Relaxed structures from a DFT study of Sn on Ga's site next to interstitial N in GaN (P63mc)

They can include metastable forms and reference structures, such as a clean host or a free molecule. Learned potentials proposed many of the starting structures, and made any amorphous part.

A periodic cell (Ga149N151Sn, charge +2, net moment 2 μB), relaxed in HSE06:
301
Lattice="15.9242 0 0 -7.9621 13.7908 0 0 0 15.534" pbc="T T T"
Ga 12.672 1.852 0.008
Ga -1.638 4.648 0.009
Ga 1.626 4.638 0.011
Ga 11.129 4.607 0
Ga 0 7.365 -0.001
Ga 6.35 12.821 0.01
Ga 3.176 12.865 -0.001
N 0.438 1.585 1.62
N 3.277 1.834 1.939
N 6.396 1.846 1.942
N 9.524 1.85 1.945
N 7.951 4.605 1.948
N -3.21 7.374 1.945
N 3.19 7.358 1.948
N 6.365 7.357 1.949
N 9.542 7.359 1.948
N -4.771 10.085 1.942
N -1.589 10.108 1.948
N 1.596 10.111 1.95
N 4.777 10.106 1.948
N -6.32 12.793 1.939
N -3.169 12.862 1.948
N 0.006 12.87 1.948
N 12.642 1.853 1.957
N 1.579 4.599 1.965
N 4.765 4.595 1.951
N 11.128 4.607 1.953
N -1.654 4.673 1.958
N -0.002 7.357 1.956
N 7.957 10.124 1.951
N 3.182 12.871 1.956
N 6.361 12.881 1.965
N -0.468 2.109 2.309
Ga 1.888 0.748 2.647
Ga 4.857 0.905 2.594
Ga 7.961 0.915 2.592
Ga 11.064 0.914 2.602
Ga 3.189 3.673 2.605
Ga 6.368 3.682 2.586
Ga 9.536 3.686 2.59
Ga 12.702 3.698 2.612
Ga 4.78 6.437 2.589
Ga 7.955 6.439 2.588
Ga 11.13 6.447 2.59
Ga -1.63 6.509 2.602
Ga 1.608 6.473 2.599
Ga -3.182 9.196 2.592
Ga 0.004 9.201 2.59
Ga 3.184 9.194 2.591
Ga 6.369 9.19 2.589
Ga 9.549 9.192 2.586
Ga -4.726 11.889 2.594
Ga -1.575 11.941 2.587
Ga 1.588 11.944 2.59
Ga 4.752 11.919 2.599
Ga 7.968 11.949 2.605
Ga 14.027 0.811 2.736
Ga -0.059 3.995 2.736
N 1.594 0.918 4.528
N 4.778 0.917 4.542
N 7.957 0.917 4.541
N 3.176 3.677 4.55
N 6.365 3.677 4.537
N 9.547 3.678 4.54
N 1.592 6.441 4.546
N 4.774 6.436 4.539
N 7.958 6.438 4.539
N 11.142 6.441 4.54
N -3.186 9.199 4.541
N 0 9.195 4.54
N 3.183 9.194 4.54
N 6.367 9.195 4.539
N 9.552 9.197 4.537
N -1.59 11.95 4.537
N 4.772 11.949 4.546
N -4.776 11.951 4.542
N 1.591 11.95 4.54
N 7.958 11.958 4.55
N 11.132 0.92 4.551
N 14.282 0.9 4.619
N -0.009 3.729 4.619
N 12.733 3.68 4.559
N -1.601 6.448 4.551
Ga -0.016 1.847 5.163
Ga 3.197 1.845 5.197
Ga 6.373 1.842 5.182
Ga 9.538 1.844 5.187
Ga 12.695 1.855 5.233
Ga -1.629 4.627 5.233
Ga 1.613 4.62 5.224
Ga 4.782 4.601 5.178
Ga 7.956 4.601 5.178
Ga 11.128 4.607 5.183
Ga -3.198 7.366 5.187
Ga -0.002 7.364 5.186
Ga 3.189 7.361 5.183
Ga 6.368 7.355 5.178
Ga 9.547 7.357 5.178
Ga -4.779 10.108 5.182
Ga -1.592 10.114 5.179
Ga 1.591 10.113 5.18
Ga 4.774 10.105 5.183
Ga 7.96 10.106 5.178
Ga 6.359 12.841 5.224
Ga -6.37 12.856 5.197
Ga -3.177 12.866 5.179
Ga 0 12.869 5.179
Ga 3.175 12.868 5.186
N -0.002 1.839 7.121
N 3.182 1.837 7.138
N 6.37 1.841 7.128
N 9.55 1.841 7.134
N 4.778 4.599 7.126
N 7.959 4.599 7.128
N 11.139 4.601 7.132
N -3.19 7.357 7.134
N -0.001 7.356 7.133
N 3.185 7.356 7.131
N 6.367 7.356 7.128
N 9.551 7.356 7.128
N -4.78 10.111 7.128
N -1.593 10.112 7.129
N 1.592 10.113 7.13
N 4.776 10.112 7.131
N 7.961 10.11 7.126
N -6.37 12.873 7.138
N -3.182 12.869 7.125
N 0 12.871 7.129
N 3.182 12.871 7.133
N 12.729 1.844 7.167
N -1.602 4.603 7.167
N 1.594 4.601 7.16
N 6.366 12.867 7.16
Ga 1.589 0.921 7.771
Ga 4.786 0.914 7.759
Ga 7.959 0.917 7.766
Ga 11.131 0.914 7.776
Ga 14.33 0.921 7.775
Ga -0.003 3.677 7.775
Ga 3.195 3.682 7.768
Ga 6.371 3.68 7.765
Ga 9.547 3.68 7.769
Ga 12.721 3.688 7.784
Ga 1.593 6.449 7.774
Ga 4.778 6.437 7.766
Ga 7.959 6.437 7.765
Ga 11.14 6.44 7.769
Ga -1.596 6.451 7.777
Ga -3.185 9.196 7.766
Ga 0 9.197 7.767
Ga 3.183 9.194 7.768
Ga 6.368 9.191 7.766
Ga 9.553 9.191 7.765
Ga -4.769 11.947 7.759
Ga -1.589 11.949 7.764
Ga 1.589 11.949 7.767
Ga 4.766 11.944 7.774
Ga 7.962 11.94 7.768
N 1.593 0.919 9.737
N 4.789 0.913 9.706
N 7.964 0.916 9.716
N 11.139 0.914 9.723
N 14.335 0.921 9.742
N 0 3.673 9.742
N 3.193 3.683 9.713
N 6.371 3.678 9.716
N 9.552 3.678 9.72
N 12.729 3.683 9.727
N -1.592 6.444 9.723
N 1.593 6.443 9.722
N 4.778 6.436 9.718
N 7.961 6.436 9.717
N 11.145 6.437 9.72
N -3.182 9.193 9.716
N 0.002 9.194 9.718
N 3.185 9.193 9.719
N 6.369 9.192 9.718
N 9.554 9.192 9.716
N -4.767 11.944 9.706
N -1.588 11.949 9.714
N 1.593 11.949 9.718
N 4.77 11.947 9.722
N 7.961 11.941 9.713
Ga 3.212 1.846 10.32
Ga 6.378 1.84 10.346
Ga 12.721 1.845 10.337
Ga -1.607 4.609 10.337
Ga 1.608 4.608 10.333
Ga -4.775 10.105 10.346
Ga -6.363 12.843 10.32
Ga -3.177 12.866 10.343
Ga 6.367 12.851 10.333
Ga 0.002 1.837 10.362
Ga 9.548 1.841 10.352
Ga 4.786 4.602 10.353
Ga 7.961 4.599 10.352
Ga 11.135 4.603 10.359
Ga -3.19 7.358 10.352
Ga 0.001 7.361 10.356
Ga 3.19 7.358 10.353
Ga 6.371 7.354 10.352
Ga 9.551 7.354 10.352
Ga -1.59 10.112 10.35
Ga 1.593 10.112 10.353
Ga 4.776 10.106 10.353
Ga 7.962 10.102 10.353
Ga 0.002 12.869 10.35
Ga 3.18 12.866 10.356
N 6.384 1.842 12.298
N 9.552 1.842 12.304
N 12.715 1.848 12.293
N 3.231 1.85 12.269
N -1.613 4.612 12.293
N 1.615 4.612 12.29
N 4.782 4.598 12.308
N 7.962 4.599 12.306
N 11.142 4.599 12.312
N -3.19 7.355 12.304
N 0.002 7.354 12.31
N 3.191 7.357 12.307
N 6.37 7.354 12.306
N 9.552 7.353 12.306
N -4.773 10.098 12.298
N -1.589 10.109 12.303
N 1.595 10.111 12.306
N 4.778 10.106 12.307
N 7.962 10.107 12.308
N -6.357 12.825 12.269
N 6.367 12.844 12.29
N -3.177 12.866 12.297
N 0.005 12.869 12.303
N 3.187 12.869 12.31
N 0.012 1.831 12.403
Ga 1.696 0.859 12.805
Ga 14.26 0.877 12.847
Ga 0 3.76 12.847
Ga 4.812 0.911 12.925
Ga 7.967 0.915 12.934
Ga 11.126 0.914 12.936
Ga 3.198 3.68 12.93
Ga 6.375 3.678 12.938
Ga 9.549 3.679 12.941
Ga 12.727 3.684 12.938
Ga 4.782 6.437 12.941
Ga 7.961 6.435 12.94
Ga 11.142 6.439 12.941
Ga -1.599 6.455 12.936
Ga 1.602 6.453 12.939
Ga -3.179 9.191 12.934
Ga 0.003 9.196 12.941
Ga 3.185 9.193 12.939
Ga 6.37 9.188 12.941
Ga 9.557 9.188 12.938
Ga -4.753 11.925 12.925
Ga -1.582 11.945 12.936
Ga 1.591 11.947 12.941
Ga 4.766 11.934 12.939
Ga 7.966 11.938 12.93
N 1.774 0.814 14.769
N 14.229 0.865 14.846
N -0.004 3.793 14.847
N 4.824 0.904 14.88
N 7.971 0.911 14.886
N 11.129 0.913 14.891
N 3.176 3.667 14.897
N 6.369 3.676 14.893
N 9.551 3.678 14.896
N 12.74 3.677 14.902
N 1.598 6.447 14.898
N 4.777 6.433 14.896
N 7.96 6.436 14.893
N 11.144 6.438 14.896
N -1.596 6.453 14.891
N -3.174 9.189 14.886
N 0.005 9.193 14.894
N 3.185 9.193 14.893
N 6.371 9.194 14.895
N 9.555 9.195 14.893
N -4.741 11.918 14.88
N -1.577 11.943 14.889
N 1.596 11.947 14.894
N 4.769 11.941 14.898
N 7.966 11.963 14.897
Sn 0.063 1.802 15.107
Ga 3.278 1.835 15.52
Ga 6.399 1.839 15.524
Ga 9.54 1.841 15.527
Ga 4.786 4.6 15.531
Ga 7.959 4.602 15.53
Ga -3.195 7.365 15.527
Ga 3.194 7.364 15.529
Ga 6.371 7.353 15.53
Ga 9.548 7.355 15.53
Ga -4.763 10.087 15.524
Ga -1.586 10.108 15.528
Ga 1.594 10.112 15.53
Ga 4.774 10.099 15.529
Ga 7.963 10.103 15.531
Ga -6.32 12.791 15.52
Ga -3.16 12.856 15.524
Ga 0.007 12.867 15.528

A periodic cell (Ga149N151Sn, charge +1, net moment 1 μB), relaxed in HSE06:
301
Lattice="15.9242 0 0 -7.9621 13.7908 0 0 0 15.534" pbc="T T T"
Ga 12.7 1.854 0.022
Ga 1.615 4.638 0.012
Ga 4.777 4.595 -0.002
Ga 11.131 4.606 0.003
Ga -1.643 4.66 0.005
Ga 0 7.368 -0.001
Ga 6.368 7.353 -0.001
Ga 1.599 10.116 -0.001
Ga 4.78 10.111 0
Ga 7.963 10.106 0
Ga 6.369 12.85 0.023
Ga 3.187 12.872 0.005
N 0.518 1.622 1.616
N 3.289 1.81 1.942
N 6.401 1.841 1.944
N 9.532 1.848 1.949
N 7.945 4.601 1.95
N -1.689 4.721 1.945
N -3.218 7.386 1.945
N 3.186 7.359 1.949
N 9.537 7.356 1.949
N -4.766 10.075 1.943
N -1.585 10.108 1.949
N -6.299 12.744 1.937
N -3.159 12.852 1.948
N 12.655 1.85 1.968
N 1.563 4.606 1.961
N 4.753 4.587 1.951
N 11.12 4.608 1.954
N -0.004 7.366 1.954
N 6.359 7.352 1.951
N 1.6 10.115 1.951
N 4.779 10.112 1.952
N 7.954 10.114 1.953
N 0.013 12.87 1.95
N 3.188 12.873 1.96
N 6.371 12.89 1.977
N -0.488 2.13 2.322
Ga 1.834 0.733 2.605
Ga 4.853 0.898 2.595
Ga 7.968 0.915 2.593
Ga 11.087 0.919 2.604
Ga 3.162 3.651 2.589
Ga 6.358 3.677 2.585
Ga 9.534 3.684 2.59
Ga 12.706 3.699 2.602
Ga 4.771 6.429 2.587
Ga 7.951 6.436 2.588
Ga 11.13 6.447 2.588
Ga -1.635 6.521 2.601
Ga 1.597 6.462 2.595
Ga -3.18 9.198 2.593
Ga 0.009 9.203 2.59
Ga 3.187 9.195 2.591
Ga 6.367 9.188 2.59
Ga 9.55 9.19 2.586
Ga -4.717 11.88 2.597
Ga -1.568 11.941 2.588
Ga 1.597 11.948 2.592
Ga 4.769 11.935 2.601
Ga 7.974 11.948 2.6
Ga -0.103 3.945 2.677
Ga 14.112 0.852 2.755
N 1.59 0.905 4.515
N 4.78 0.912 4.544
N 7.956 0.916 4.543
N 3.169 3.671 4.54
N 6.361 3.675 4.536
N 9.544 3.678 4.543
N 1.59 6.443 4.545
N 4.771 6.432 4.539
N 7.955 6.435 4.54
N 11.14 6.441 4.541
N -3.185 9.199 4.544
N 0.002 9.197 4.542
N 3.183 9.192 4.541
N 6.365 9.19 4.542
N 9.552 9.194 4.538
N -4.771 11.945 4.546
N -1.586 11.949 4.539
N 1.593 11.95 4.544
N 11.126 0.919 4.556
N -0.018 3.733 4.598
N 12.73 3.679 4.556
N -1.604 6.455 4.552
N 4.77 11.942 4.551
N 7.956 11.951 4.551
N 14.264 0.884 4.662
Ga -0.024 1.845 5.132
Ga 3.185 1.835 5.177
Ga 6.369 1.839 5.18
Ga 9.537 1.842 5.188
Ga 12.693 1.851 5.235
Ga -1.626 4.624 5.218
Ga 1.598 4.612 5.202
Ga 4.771 4.594 5.17
Ga 7.952 4.598 5.177
Ga 11.13 4.604 5.18
Ga -3.199 7.366 5.187
Ga -0.003 7.363 5.183
Ga 3.185 7.357 5.18
Ga 6.364 7.351 5.177
Ga 9.546 7.355 5.177
Ga -4.78 10.106 5.183
Ga -1.59 10.113 5.18
Ga 1.593 10.113 5.181
Ga 4.773 10.104 5.183
Ga 7.959 10.104 5.177
Ga 6.356 12.836 5.23
Ga -6.371 12.857 5.188
Ga -3.177 12.864 5.179
Ga 0.002 12.869 5.181
Ga 3.179 12.869 5.188
N -0.002 1.84 7.108
N 3.182 1.835 7.126
N 6.37 1.84 7.129
N 9.548 1.841 7.137
N 1.592 4.601 7.146
N 4.776 4.597 7.122
N 7.956 4.598 7.129
N 11.136 4.601 7.132
N -3.192 7.358 7.135
N -0.002 7.358 7.133
N 3.184 7.356 7.13
N 6.366 7.354 7.129
N 9.549 7.355 7.129
N -4.78 10.109 7.131
N -1.592 10.112 7.131
N 1.593 10.113 7.132
N 4.775 10.11 7.134
N 7.96 10.107 7.128
N -6.37 12.869 7.134
N -3.181 12.867 7.126
N 0.002 12.871 7.131
N 3.184 12.871 7.138
N 12.723 1.847 7.172
N -1.606 4.605 7.159
N 6.366 12.858 7.168
Ga 1.585 0.921 7.758
Ga 4.781 0.914 7.754
Ga 7.959 0.918 7.768
Ga 11.132 0.915 7.781
Ga 14.332 0.921 7.762
Ga -0.004 3.675 7.76
Ga 3.189 3.679 7.757
Ga 6.367 3.678 7.763
Ga 9.546 3.68 7.769
Ga 12.722 3.688 7.782
Ga -1.597 6.449 7.772
Ga 1.592 6.444 7.768
Ga 4.775 6.434 7.764
Ga 7.957 6.435 7.765
Ga 11.139 6.439 7.768
Ga -3.185 9.196 7.767
Ga 0.001 9.197 7.767
Ga 3.184 9.193 7.769
Ga 6.367 9.19 7.767
Ga 9.552 9.19 7.766
Ga -4.771 11.947 7.757
Ga -1.588 11.95 7.765
Ga 4.767 11.943 7.78
Ga 7.963 11.939 7.769
Ga 1.591 11.95 7.77
N 1.594 0.918 9.723
N 4.789 0.914 9.703
N 7.965 0.918 9.718
N 11.141 0.915 9.728
N 14.336 0.922 9.73
N -0.001 3.677 9.727
N 3.192 3.682 9.705
N 6.369 3.678 9.716
N 9.552 3.679 9.721
N 12.729 3.684 9.726
N -1.593 6.446 9.72
N 1.594 6.444 9.717
N 4.777 6.435 9.717
N 7.96 6.435 9.718
N 11.144 6.437 9.72
N -3.181 9.194 9.716
N 0.003 9.196 9.719
N 3.186 9.194 9.721
N 6.369 9.192 9.72
N 9.554 9.192 9.718
N -4.766 11.944 9.705
N -1.586 11.95 9.716
N 4.772 11.948 9.728
N 7.962 11.941 9.715
N 1.595 11.951 9.722
Ga 3.207 1.845 10.317
Ga 6.376 1.839 10.346
Ga 12.729 1.844 10.339
Ga -1.605 4.609 10.333
Ga 1.605 4.606 10.329
Ga -4.775 10.107 10.346
Ga -6.363 12.848 10.319
Ga -3.177 12.868 10.343
Ga 6.371 12.86 10.337
Ga 0.004 1.839 10.352
Ga 9.551 1.841 10.356
Ga 4.782 4.599 10.351
Ga 7.96 4.598 10.354
Ga 11.137 4.602 10.36
Ga -3.19 7.359 10.351
Ga 0.002 7.361 10.353
Ga 3.189 7.358 10.353
Ga 6.369 7.354 10.354
Ga 9.551 7.354 10.354
Ga -1.589 10.113 10.351
Ga 1.595 10.114 10.355
Ga 4.778 10.109 10.358
Ga 7.962 10.105 10.356
Ga 0.004 12.87 10.353
Ga 3.183 12.869 10.362
N 3.229 1.85 12.264
N 6.385 1.841 12.298
N 9.558 1.843 12.308
N 12.728 1.848 12.295
N -1.613 4.615 12.286
N 1.613 4.613 12.284
N 4.78 4.598 12.307
N 7.961 4.598 12.307
N 11.143 4.6 12.313
N -3.19 7.357 12.302
N 0.004 7.357 12.306
N 3.191 7.36 12.307
N 6.37 7.355 12.307
N 9.552 7.354 12.307
N -4.773 10.101 12.297
N -1.587 10.112 12.303
N 1.598 10.114 12.308
N 4.781 10.113 12.312
N 7.963 10.109 12.31
N -6.357 12.828 12.265
N -3.175 12.867 12.296
N 0.008 12.871 12.305
N 3.191 12.872 12.315
N 6.373 12.857 12.294
N 0.018 1.839 12.36
Ga 1.681 0.868 12.811
Ga 4.807 0.913 12.927
Ga 7.97 0.917 12.938
Ga 11.14 0.92 12.943
Ga 14.291 0.896 12.871
Ga -0.001 3.749 12.85
Ga 3.192 3.677 12.93
Ga 6.373 3.677 12.94
Ga 9.55 3.68 12.944
Ga 12.731 3.684 12.939
Ga 4.78 6.436 12.942
Ga 7.961 6.436 12.942
Ga 11.143 6.44 12.943
Ga -1.598 6.456 12.933
Ga 1.601 6.451 12.939
Ga -3.179 9.193 12.935
Ga 0.005 9.198 12.941
Ga 3.189 9.196 12.943
Ga 6.371 9.19 12.944
Ga 9.557 9.19 12.94
Ga -4.755 11.931 12.926
Ga -1.581 11.948 12.937
Ga 4.778 11.945 12.946
Ga 7.968 11.945 12.934
Ga 1.597 11.951 12.945
N 1.779 0.805 14.753
N -0.015 3.817 14.827
N 4.827 0.903 14.879
N 7.978 0.914 14.889
N 11.144 0.92 14.897
N 14.269 0.892 14.854
N 3.171 3.664 14.895
N 6.366 3.675 14.894
N 9.549 3.679 14.897
N 12.736 3.681 14.9
N 4.775 6.432 14.896
N 7.958 6.436 14.895
N 11.144 6.44 14.896
N -1.599 6.468 14.884
N 1.599 6.454 14.895
N -3.172 9.194 14.885
N 0.01 9.199 14.894
N 3.191 9.199 14.896
N 6.372 9.193 14.898
N 9.556 9.195 14.895
N -4.736 11.917 14.877
N -1.572 11.945 14.89
N 1.604 11.952 14.897
N 4.785 11.953 14.904
N 7.968 11.961 14.897
Sn 0.107 1.838 15.222
Ga 3.269 1.826 15.528
Ga 6.399 1.836 15.528
Ga 9.551 1.842 15.532
Ga 7.956 4.6 15.532
Ga -3.195 7.371 15.529
Ga 3.193 7.367 15.531
Ga 9.547 7.355 15.532
Ga -4.762 10.09 15.527
Ga -1.583 10.111 15.529
Ga -6.319 12.795 15.524
Ga -3.159 12.856 15.526
Ga 0.013 12.869 15.531

A periodic cell (Ga149N151Sn), relaxed in HSE06:
301
Lattice="15.9242 0 0 -7.9621 13.7908 0 0 0 15.534" pbc="T T T"
Ga 3.223 1.834 0.023
Ga 12.7 1.834 0.023
Ga 4.777 4.598 0.005
Ga 7.961 4.598 0.002
Ga 11.146 4.598 0.005
Ga -1.622 4.653 0.02
Ga 1.62 4.653 0.02
Ga -3.191 7.371 0
Ga -0.001 7.373 -0.001
Ga 3.19 7.371 0
Ga 6.369 7.352 0.001
Ga 9.553 7.352 0.001
Ga 7.961 10.106 0.003
Ga -6.349 12.832 0.002
Ga 6.347 12.832 0.002
Ga -3.176 12.871 0.001
Ga -0.001 12.874 -0.001
Ga 3.175 12.871 0.001
N 6.409 1.848 1.947
N 9.513 1.848 1.947
N -0.769 2.102 1.871
N 0.767 2.101 1.871
N -3.206 7.39 1.95
N 3.204 7.39 1.95
N 3.342 1.833 1.959
N 12.581 1.833 1.959
N 4.777 4.604 1.954
N 7.961 4.604 1.953
N 11.145 4.604 1.954
N -1.626 4.715 1.953
N 1.624 4.715 1.953
N -0.001 7.394 1.952
N 6.372 7.358 1.952
N 9.551 7.358 1.952
N -4.779 10.107 1.95
N -1.595 10.12 1.952
N 1.593 10.12 1.952
N 4.777 10.107 1.95
N 7.961 10.116 1.956
N -6.348 12.837 1.956
N 6.347 12.837 1.956
N -3.172 12.863 1.956
N -0.001 12.872 1.954
N 3.17 12.863 1.956
Ga 4.864 0.91 2.605
Ga 7.961 0.919 2.596
Ga 11.058 0.91 2.605
Ga 3.162 3.676 2.575
Ga 6.368 3.683 2.586
Ga 9.554 3.683 2.586
Ga 12.761 3.676 2.575
Ga -0.001 3.793 2.598
Ga 4.776 6.44 2.586
Ga 7.961 6.438 2.588
Ga 11.147 6.44 2.586
Ga -1.608 6.504 2.596
Ga 1.606 6.504 2.596
Ga -3.188 9.207 2.593
Ga -0.001 9.215 2.591
Ga 3.187 9.207 2.593
Ga 6.37 9.193 2.589
Ga 9.553 9.193 2.589
Ga -4.755 11.926 2.596
Ga -1.585 11.948 2.592
Ga 1.584 11.948 2.592
Ga 4.753 11.926 2.596
Ga 7.961 11.954 2.602
Ga 1.822 0.836 2.663
Ga 14.101 0.836 2.663
N 7.961 0.917 4.549
N -0.001 3.684 4.538
N 3.18 3.672 4.538
N 6.369 3.677 4.541
N 9.553 3.677 4.541
N 12.743 3.673 4.538
N 4.775 6.437 4.541
N 7.961 6.436 4.542
N 11.147 6.437 4.541
N -3.184 9.197 4.546
N -0.001 9.201 4.545
N 3.182 9.197 4.546
N 6.367 9.191 4.542
N 9.555 9.191 4.542
N -4.771 11.944 4.549
N 4.769 11.944 4.549
N -1.59 11.951 4.545
N 1.588 11.951 4.545
N 1.621 0.887 4.585
N 4.794 0.913 4.557
N 11.128 0.913 4.557
N 14.301 0.887 4.585
N -1.594 6.451 4.551
N 1.592 6.451 4.551
N 7.961 11.947 4.553
Ga -0.001 1.83 5.136
Ga 3.203 1.842 5.193
Ga 6.377 1.842 5.188
Ga 9.546 1.842 5.188
Ga 12.72 1.842 5.193
Ga -1.596 4.602 5.17
Ga 1.594 4.602 5.17
Ga 4.774 4.596 5.168
Ga 7.961 4.598 5.176
Ga 11.149 4.596 5.168
Ga -3.188 7.358 5.182
Ga -0.001 7.364 5.183
Ga 3.186 7.358 5.182
Ga 6.368 7.352 5.177
Ga 9.554 7.352 5.177
Ga -4.776 10.106 5.183
Ga -1.593 10.114 5.182
Ga 1.591 10.114 5.182
Ga 4.775 10.106 5.183
Ga 7.961 10.104 5.179
Ga -6.365 12.847 5.204
Ga 6.363 12.847 5.204
Ga -3.18 12.867 5.186
Ga -0.001 12.871 5.183
Ga 3.178 12.867 5.186
N -0.001 1.835 7.108
N 3.19 1.839 7.141
N 6.372 1.841 7.138
N 9.551 1.841 7.138
N 12.733 1.839 7.141
N -1.594 4.598 7.127
N 1.592 4.598 7.127
N 4.778 4.597 7.124
N 7.961 4.597 7.13
N 11.145 4.597 7.124
N -3.188 7.356 7.133
N -0.001 7.359 7.134
N 3.187 7.356 7.133
N 6.369 7.353 7.13
N 9.553 7.353 7.13
N -4.778 10.109 7.134
N -1.594 10.113 7.134
N 1.592 10.113 7.134
N 4.777 10.109 7.134
N 7.961 10.105 7.131
N -6.37 12.86 7.149
N -3.184 12.868 7.136
N -0.001 12.871 7.135
N 3.182 12.868 7.136
N 6.368 12.86 7.149
Ga 1.589 0.919 7.757
Ga 4.782 0.917 7.769
Ga 7.961 0.919 7.772
Ga 11.141 0.917 7.769
Ga 14.333 0.919 7.757
Ga -0.001 3.673 7.752
Ga 3.186 3.682 7.76
Ga 6.369 3.68 7.766
Ga 9.554 3.68 7.766
Ga 12.736 3.682 7.76
Ga -1.593 6.437 7.76
Ga 1.592 6.437 7.76
Ga 4.777 6.434 7.765
Ga 7.961 6.434 7.766
Ga 11.145 6.434 7.765
Ga -3.185 9.192 7.768
Ga -0.001 9.195 7.769
Ga 3.183 9.192 7.768
Ga 6.368 9.189 7.768
Ga 9.554 9.189 7.768
Ga -4.772 11.945 7.772
Ga 4.771 11.945 7.772
Ga 7.961 11.94 7.772
Ga -1.592 11.951 7.77
Ga 1.59 11.951 7.77
N 1.591 0.918 9.718
N 4.781 0.917 9.719
N 7.961 0.919 9.722
N 11.142 0.917 9.719
N 14.332 0.918 9.718
N -0.001 3.677 9.714
N 3.188 3.681 9.711
N 6.369 3.679 9.72
N 9.554 3.679 9.72
N 12.735 3.681 9.711
N -1.594 6.44 9.712
N 1.592 6.44 9.712
N 4.777 6.434 9.718
N 7.961 6.435 9.719
N 11.145 6.434 9.718
N -3.185 9.194 9.72
N -0.001 9.196 9.72
N 3.183 9.194 9.72
N 6.369 9.191 9.721
N 9.554 9.191 9.721
N -4.773 11.947 9.72
N 4.771 11.947 9.72
N 7.961 11.942 9.719
N -1.592 11.952 9.721
N 1.59 11.952 9.721
Ga -0.001 1.84 10.348
Ga 3.191 1.842 10.339
Ga 12.732 1.842 10.339
Ga -1.6 4.603 10.337
Ga 1.598 4.603 10.337
Ga -0.001 7.357 10.349
Ga -6.369 12.861 10.339
Ga 6.367 12.861 10.339
Ga 6.371 1.841 10.354
Ga 9.552 1.841 10.354
Ga 4.777 4.598 10.356
Ga 7.961 4.597 10.356
Ga 11.145 4.598 10.356
Ga -3.187 7.356 10.351
Ga 3.186 7.356 10.351
Ga 6.369 7.352 10.356
Ga 9.554 7.352 10.356
Ga -4.778 10.109 10.355
Ga -1.593 10.113 10.355
Ga 1.591 10.113 10.355
Ga 4.776 10.109 10.355
Ga 7.961 10.106 10.358
Ga -3.183 12.87 10.355
Ga -0.001 12.871 10.356
Ga 3.181 12.87 10.355
N -0.001 1.843 12.323
N 3.196 1.844 12.29
N 6.371 1.841 12.305
N 9.551 1.841 12.305
N 12.726 1.844 12.29
N -1.606 4.61 12.288
N 1.605 4.61 12.288
N 4.775 4.597 12.31
N 7.961 4.597 12.308
N 11.147 4.597 12.31
N -3.19 7.359 12.302
N -0.001 7.36 12.3
N 3.188 7.359 12.302
N 6.369 7.353 12.309
N 9.553 7.353 12.309
N -4.779 10.109 12.307
N -1.594 10.115 12.306
N 1.592 10.115 12.306
N 4.777 10.109 12.307
N 7.961 10.108 12.311
N -6.369 12.853 12.288
N -3.185 12.871 12.306
N -0.001 12.872 12.307
N 3.183 12.871 12.306
N 6.367 12.853 12.288
Ga 1.62 0.899 12.884
Ga 4.784 0.919 12.939
Ga 7.961 0.92 12.94
Ga 11.138 0.919 12.939
Ga 14.303 0.899 12.884
Ga -0.001 3.721 12.883
Ga 3.183 3.678 12.945
Ga 6.369 3.679 12.945
Ga 9.553 3.679 12.945
Ga 12.739 3.678 12.945
Ga -1.597 6.449 12.937
Ga 1.595 6.449 12.937
Ga 4.776 6.436 12.945
Ga 7.961 6.435 12.945
Ga 11.147 6.436 12.945
Ga -3.185 9.195 12.941
Ga -0.001 9.198 12.941
Ga 3.183 9.195 12.941
Ga 6.368 9.19 12.945
Ga 9.554 9.19 12.945
Ga -4.772 11.946 12.939
Ga 4.771 11.946 12.939
Ga 7.961 11.947 12.939
Ga -1.592 11.953 12.944
Ga 1.59 11.953 12.944
N 1.671 0.857 14.83
N 14.251 0.857 14.83
N -0.001 3.811 14.834
N 4.795 0.914 14.887
N 7.961 0.917 14.889
N 11.127 0.914 14.887
N 3.175 3.673 14.902
N 6.368 3.679 14.897
N 9.554 3.679 14.897
N 12.747 3.673 14.902
N 4.775 6.437 14.897
N 7.961 6.436 14.897
N 11.148 6.437 14.897
N -1.6 6.47 14.884
N 1.598 6.47 14.884
N -3.184 9.201 14.891
N -0.001 9.206 14.892
N 3.182 9.201 14.891
N 6.368 9.192 14.898
N 9.554 9.192 14.898
N -4.763 11.938 14.892
N 4.761 11.938 14.892
N 7.961 11.95 14.899
N -1.59 11.953 14.895
N 1.588 11.953 14.895
Ga 6.379 1.839 15.532
Ga 9.543 1.839 15.532
Sn -0.001 1.881 15.491
Ga -4.773 10.105 15.532
Ga -1.593 10.118 15.532
Ga 1.591 10.118 15.532
Ga 4.772 10.105 15.532
